Computed values

Sn4S6SeTe (space group P3m1), Sb atom occupying a Sn lattice site (site 4 of 4), site fraction 1/16 by rVV10 -> density of electronic states g(E) within roughly 0.4 eV on either side of the Fermi level 0.223 states/eV per atom
TiCu2Al (space group Fm-3m), Ca substituting for Ti, 1 in 8 by HSE06 -> density of electronic states g(E) within roughly 0.4 eV on either side of the Fermi level 0.266 states/eV per atom
YCo3NiSn6 (space group Cm) by PBEsol -> density of electronic states g(E) within roughly 0.4 eV on either side of the Fermi level 0.604 states/eV per atom, mixing energy relative to YCo4Sn6 and YNi4Sn6 in the I-42m structure 3.258 meV atom⁻¹
Ti-Pd-Au compound Ti6PdAu (space group Pm-3), Pt atom occupying a Pd lattice site, site fraction 1/4 by TM -> density of electronic states g(E) within roughly 0.4 eV on either side of the Fermi level 1.212 states/eV per atom
Mg-Au-In compound Mg12AuIn3 (space group P4/mmm), neutral vacant In site (site 2 of 2), simulation box of 32 atoms by r2SCAN+SOC -> density of electronic states g(E) within roughly 0.4 eV on either side of the Fermi level 0.393 states/eV per atom
hexagonal Ti5Si3, Cd atom occupying a Si lattice site, site fraction 1/12 by r2SCAN+SOC -> density of electronic states g(E) within roughly 0.4 eV on either side of the Fermi level 0.666 states/eV per atom
barium iron cobalt phosphide BaFeCoP2 (space group I-4m2), neutral vacant Fe site, simulation box of 25 atoms by vdW-DF-cx -> density of electronic states g(E) within roughly 0.4 eV on either side of the Fermi level 0.593 states/eV per atom
titanium tantalum carbide Ti3TaC (space group C2/m), B atom occupying a C lattice site, site fraction 1/6 by r2SCAN+SOC -> density of electronic states g(E) within roughly 0.4 eV on either side of the Fermi level 0.894 states/eV per atom
Ta-Rh-Co compound Ta4RhCo (space group P4/mcc) by HSE06 -> density of electronic states g(E) within roughly 0.4 eV on either side of the Fermi level 0.616 states/eV per atom
Zr4C3P (space group P63/mmc), neutral vacant C site (site 1 of 2), simulation box of 48 atoms by PBEsol -> density of electronic states g(E) within roughly 0.4 eV on either side of the Fermi level 0.277 states/eV per atom
MgLaSn6 (space group P4/mmm), neutral La vacancy, 32-atom cell by r2SCAN -> density of electronic states g(E) within roughly 0.4 eV on either side of the Fermi level 0.442 states/eV per atom
BaAu3Bi3 (space group P63/m), neutral Bi vacancy, 28-atom cell by HSE06 -> density of electronic states g(E) within roughly 0.4 eV on either side of the Fermi level 0.305 states/eV per atom
strontium gold bismuth antimonide Sr4Au4BiSb (space group P4/m) by r2SCAN+SOC -> density of electronic states g(E) within roughly 0.4 eV on either side of the Fermi level 0.480 states/eV per atom, mixing energy relative to Sr2Au2Bi and Sr2Au2Sb in the P4/mbm structure 3.604 meV atom⁻¹
nickel aluminum sulfide NiAlS2 (space group I-42d), Pt atom occupying a Ni lattice site, dopant: Pt, 25% by HSE06 -> density of electronic states g(E) within roughly 0.4 eV on either side of the Fermi level 0.038 states/eV per atom, spin polarisation in the vicinity of the Fermi level -46.78 %, net spin magnetic moment per cell 4 μ_B, maximum local spin moment 1.486 μ_B
Mo-Rh-Sn compound MoRh6Sn (space group P4/mmm) by r2SCAN -> density of electronic states g(E) within roughly 0.4 eV on either side of the Fermi level 0.663 states/eV per atom
NiTi3Ge2Si2 (space group Pm) by HSE06 -> density of electronic states g(E) within roughly 0.4 eV on either side of the Fermi level 0.422 states/eV per atom